rock-salt NbC, H at an interstitial site (H$_\text{i}$) by DFT (r2SCAN) => V(host + one H atom) − V(host) 3.9 Å^3, Δμ$_{tot}$ of the cell upon incorporation of a single H atom 0.00 Bohr magnetons
ZrWMn [Imma], (101) surface by DFT (r2SCAN) => surface energy σ 3.0 J/m^2
Nb10S16F3 [P3m1] by r2SCAN+rVV10 => net spin moment 0.0 μB per atom
ZnAl [P6$_{3}$/mmc, No. 194] by DFT (r2SCAN) => enthalpy of formation 0.0 eV atom⁻¹
ordered Hf$_{0.75}$Zr$_{0.25}$S$_{2}$ [R$\bar{3}$m, No. 166] by hybrid DFT (HSE06) => calculated band gap 1.3 eV
ordered W$_{3}$Ge$_{0.5}$Si$_{0.5}$ [P4mm, No. 99] by DFT (r2SCAN) => enthalpy of formation 0.0 eV atom⁻¹
Zn3As2S2 [C222] by r2SCAN+rVV10 => enthalpy of formation -0.6 eV atom⁻¹
FeB [Cmcm, No. 63], (1 0 1)-oriented surface, slab: large by RPBE => RPBE adsorption energy of O -0.35 eV